formula & system & theory & remark & lower limit of log10 of the uptake rate on Cu(111) over that on ZrO2 (150 °C) & lower limit of log10 of the uptake rate on Cu(111) over that on ZrO2 (250 °C) & lower limit of log10 of the uptake rate on Cu(111) over that on ZrO2 (350 °C) & upper limit of log10 of the uptake rate on Cu(111) over that on ZrO2 (150 °C) & upper limit of log10 of the uptake rate on Cu(111) over that on ZrO2 (250 °C) & upper limit of log10 of the uptake rate on Cu(111) over that on ZrO2 (350 °C) \\
\hline
bare Cu(111) vs. hydroxylated m-ZrO$_2$($\bar{1}$11), σ(μ-OH) = 4.5 nm⁻² & initial uptake of (cyclopentadienyl)trimethoxohafnium with no inhibitor, precursor pressure of 10 Pa & transition-state theory on optB88-vdW//r²SCAN+rVV10 (no better than guessing on published processes) & r2SCAN+rVV10 missed its lab check on sticking probabilities; first steps on ideal surfaces, not a film's selectivity; the limits are for a further step that takes 1 s or no time; this approach missed its lab check on selectivity; uptake on ZrO2 may be too high & -6.0 & -8.6 & -10.5 & -4.4 & -5.1 & -5.5 \\